{"formula": "LaRh2ZnSi", "sg": "P4/nmm", "case": "neutral H interstitial, 30-atom cell, from the pure elements", "xc": "r²SCAN+rVV10+SOC", "remark": "doubtful: it includes the strain energy of another functional's geometry", "energy of formation [eV]": 0.02}
{"formula": "Mg-Au-Al compound Mg8AuAl2", "sg": "Immm", "xc": "MACE-MPA-0 (machine-learned potential)", "formation enthalpy [eV/atom]": -0.11}
{"formula": "Ti-Nb-V compound TiNbV", "sg": "P4/nmm", "case": "(110) facet, 4.5 Å thick", "xc": "DFT (LDA)", "remark": "doubtful: it includes the strain energy of another functional's geometry", "surface formation energy [J m-2]": 2.36}
{"formula": "Co-Ga-Al compound Co3Ga2Al", "sg": "P4/mmm", "case": "neutral antisite Co on the Al sublattice (CoAl), 24-atom cell, μi = μi(pure element)", "xc": "hybrid DFT (HSE06)", "remark": "doubtful: it includes the strain energy of another functional's geometry", "energy of formation [eV]": -0.80}
{"formula": "Cd2Zn3Se2Te3 (010)", "sg": "Cm", "case": "6.4 Å thick", "xc": "DFT (PBEsol)", "electron affinity (EA) [eV]": 3.73}
{"formula": "scandium cobalt carbide ScCoC2", "case": "film, in (100) orientation,, thickness ~12 Å, Ir replacing the outermost Co atoms", "xc": "DFT (PBEsol)", "mean nearest-neighbour distance [Å]": 1.738, "thickness excluding van der Waals radii [Å]": 10.33, "distance from a substituted site to the nearest host atom in the film [Å]": 2.021}
{"formula": "Y-Sc-Au compound Y2ScAu", "sg": "Imm2", "case": "(010) facet, 12.7 Å thick", "xc": "DFT (PBEsol)", "electronic density of states near the Fermi level (within about 0.2 eV) [states/eV per atom]": 1.481}
{"formula": "Pt-Ag compound Pt3Ag", "sg": "C2/m", "case": "neutral antisite Pt on the Ag sublattice (PtAg), 36-atom supercell, Ag-rich conditions", "xc": "r²SCAN+D3(BJ)", "remark": "doubtful: it includes the strain energy of another functional's geometry", "energy of formation [eV]": 0.22}